First-principles data

Co2ZnSi in Fm-3m, (110) surface, 3.9 Å film by vdW-DF3-opt2 (remark: doubtful: it includes the strain energy of another functional's geometry) → surface energy 1.96 J m⁻²
(110)-oriented tetragonal Ti₂WRh surface in #123, 4.4 Å thick film by HSE06 (remark: doubtful: it includes the strain energy of another functional's geometry) → surface energy 2.58 J m⁻²
(010)-oriented monoclinic MgAu₃Zn₄ surface in #12, 9.1 Å thick film by PBEsol → surface energy 1.23 J m⁻²
(101)-oriented tetragonal LaNi₄Zn₂ surface in #139, 11.7 Å thick film by PBEsol → surface energy 1.66 J m⁻²
(010)-oriented monoclinic FeTi₂Si₂ surface in #12, 5.6 Å thick film by PET-OMat-S (machine-learned potential) → surface energy 2.34 J m⁻²
(112̄0)-oriented trigonal WMoCrC₃ surface in #156, 5.7 Å thick film by HSE06 (remark: doubtful: it includes the strain energy of another functional's geometry) → surface energy 3.71 J m⁻²
(101̄0)-oriented hexagonal Mg₃La₃PdIn₂ surface in #189, 13.2 Å thick film by MACE-MPA-0 (machine-learned potential) → surface energy 0.78 J m⁻²
NbCrN in P4/nmm, (110) surface, 8.5 Å film by HSE06 (remark: doubtful: it includes the strain energy of another functional's geometry) → surface energy 2.28 J m⁻²
ScAg2Zn in Cmcm, (001) surface, 4.6 Å film by PBEsol → surface energy 1.19 J m⁻²
(010)-oriented monoclinic Pt₂AuZn₆ surface in #12, 7.6 Å thick film by HSE06 (remark: doubtful: it includes the strain energy of another functional's geometry) → surface energy 1.26 J m⁻²
InGaAlP3 in Cmc21, (110) surface, 3.9 Å film by SevenNet-l3i5 (machine-learned potential) → surface energy 0.55 J m⁻²
(100)-oriented orthorhombic Ba₂AuSe surface in #59, 9.1 Å thick film by HSEsol (remark: doubtful: it includes the strain energy of another functional's geometry) → surface energy 0.55 J m⁻²
(100)-oriented tetragonal BaNi₂Ga₂ surface in #139, 8.3 Å thick film by PET-OMat-S (machine-learned potential) → surface energy 0.74 J m⁻²
(100)-oriented tetragonal BaPd₂GaSb surface in #129, 9.3 Å thick film by PBEsol → surface energy 0.82 J m⁻²
CaCuSn in P-62m, (10-10) surface, 12.7 Å film by HSE06 (remark: doubtful: it includes the strain energy of another functional's geometry) → surface energy 0.89 J m⁻²
(010)-oriented monoclinic Be₂ZnSe₃ surface in #9, 5.6 Å thick film by PET-OMAD-S (machine-learned potential) → surface energy 0.53 J m⁻²
(110)-oriented half-Heusler TiNiSb surface, 6.2 Å thick film by vdW-DF-C09 (remark: doubtful: it includes the strain energy of another functional's geometry) → surface energy 1.54 J m⁻²
(010)-oriented monoclinic CaMg₅Sn₆ surface in #12, 14.3 Å thick film by r2SCAN → surface energy 0.52 J m⁻²
(110)-oriented tetragonal Pt₂Ni₃ surface in #139, 7.6 Å thick film by HSEsol (remark: doubtful: it includes the strain energy of another functional's geometry) → surface energy 1.98 J m⁻²
(110)-oriented orthorhombic Mn₂PtPd surface in #47, 8.9 Å thick film by PBEsol (remark: not the ground state) → surface energy 1.62 J m⁻²
(112̄0)-oriented rhombohedral SrCa₂Zn₂Ga₂ surface in #166, 4.5 Å thick film by LDA (remark: doubtful: it includes the strain energy of another functional's geometry) → surface energy 0.96 J m⁻²
KLi2SbSe4 in I-42m, (100) surface, 7.0 Å film by r2SCAN → surface energy 0.24 J m⁻²
(010)-oriented orthorhombic ordered PbSe₀.₆Te₀.₄ surface in #71, 6.3 Å thick film by r2SCAN+rVV10+SOC (remark: doubtful: it includes the strain energy of another functional's geometry) → surface energy 0.25 J m⁻²
(111)-oriented cubic Mn₂Rh₆B surface in #225, 13.4 Å thick film by HSE06 (remark: doubtful: it includes the strain energy of another functional's geometry) → surface energy 1.86 J m⁻²